Computed values

r2SCAN+U gives TlNi3O6 in C2/m a main component V_zz of the EFG tensor at Tl of -38.4 ×10²¹ V/m² and a Tl quadrupolar asymmetry parameter η_Q of 0.50.
In the lab, In0.5Ga0.5Sb (alloy, F-43m) shows a band gap of 0.43 eV. r2SCAN predicts that CuAu-ordered In0.5Ga0.5Sb in P-4m2, tetragonal has a non-SOC r2SCAN band gap of 0.10 eV.